DFT results

crystal; symmetry; system; method; remark; result
interstitial C near the interface of nitrided SiO2 on the polar faces of 4H-SiC; -; 5.5 Å into the amorphous SiO2 from interface 1, the Si face, (0001), of 4H-SiC against nitrided SiO2, bonded to 1 O + 1 Si at charge +2, bonded to 1 O + 2 Si at charge -1; DFT-HSE06; "one site in one model; includes a wider rearrangement of the stack; this method missed its lab check; includes rebonding"; mass-weighted structural difference between the equilibrium geometries in charge states +2 and 0 10.5 amu^½ Å
O atom in an interstitial position near the boundary between orthorhombic HfO2(100) and amorphous SiO2; -; 0.1 Å into the orthorhombic HfO2 from interface 1, bonded to 4 Hf at charge +1, bonded to 3 Hf at charge -2; DFT-HSE06; "one site in one model; the defect moves or rebonds away from this site; its depth differs with its charge; this method missed its lab check; includes rebonding"; mass-weighted structural difference between the equilibrium geometries in charge states 0 and -2 17.3 amu^½ Å
wurtzite gallium nitride; -; tantalum interstitial defect, spin magnetic moments of 1 and 0 μB in charge states +2 and +1, respectively, metastable in charge state +1; DFT-r2SCAN; "the same atoms are lower as another defect; one charge would lose its carrier to a band"; "generalised configuration coordinate offset ΔQ between the +2 and +1 charge states 6.63 amu^½ Å; largest atom displacement on changing charge state, +2/+1 0.63 Å"
monoclinic hafnium oxide; -; magnesium on the hafnium site neighboring a hydrogen interstitial defect, spin magnetic moments of 1 and 0 μB in charge states -2 and -3, respectively, metastable in charge state -2; DFT-r2SCAN; "one charge is never the lowest (negative U); the pair isn't bound at some charges"; "generalised configuration coordinate offset ΔQ between the -2 and -3 charge states 4.88 amu^½ Å; largest atom displacement on changing charge state, -2/-3 0.92 Å"
H interstitial near the interfaces of a ZrO2/SiO2/Si(001) gate stack; -; interface 3 (2nd SiO2/ZrO2) + 1.0 Å into a-ZrO2, 1 O bonds at charge +1, 2 Zr bonds at charge -1; DFT-HSE06; "one site in one model; not converged with the cell's size; its depth differs with its charge; this method missed its lab check; includes rebonding"; mass-weighted structural difference between the equilibrium geometries in charge states +1 and -1 10.3 amu^½ Å
rhombohedral perovskite lanthanum aluminate; -; scandium on the aluminum site, overall spin moment 1 μB when the defect charge is +1, 0 μB when it is 0; DFT-HSE06; -; "generalised configuration coordinate offset ΔQ between the +1 and 0 charge states 2.45 amu^½ Å; largest atom displacement on changing charge state, +1/0 0.19 Å"
IGZO (InGaZnO4); P2/m; hafnium on the indium site neighboring an oxygen self-interstitial, ordered cation arrangement, at the In site with 6 O nearest neighbours, mean distance 2.19 Å, net magnetization 1 μB in charge state +2 and 0 μB in charge state +1; DFT-HSE06; -; "generalised configuration coordinate offset ΔQ between the +2 and +1 charge states 3.45 amu^½ Å; largest atom displacement on changing charge state, +2/+1 0.19 Å"
wurtzite aluminum nitride; -; oxygen interstitial defect, overall spin moment 0 μB when the defect charge is 0, 1 μB when it is -1; DFT-r2SCAN; one charge is never the lowest (negative U); "generalised configuration coordinate offset ΔQ between the 0 and -1 charge states 4.52 amu^½ Å; largest atom displacement on changing charge state, 0/-1 0.83 Å"